| Compound | System | Functional | Remark | Gallium-69 contact hyperfine constant [MHz] | Ga-69 dipolar hyperfine constant A_dip (A∥ = A_iso + 2A_dip) [MHz] |
|---|---|---|---|---|---|
| GaN | As–Fe defect pair (As_N–Fe_Ga), charge -1, spin 2, about C1 symmetry, nucleus: Ga with 4 N at 1.91 to 1.96 Å, 3.15 Å from the atom with the most spin, mean of 2 alike | r2SCAN on HSE06 geometries | the isotropic part lacks core polarization; in a test radical the isotropic part was over 25% off the all-electron value | 16.8 | 0.89 |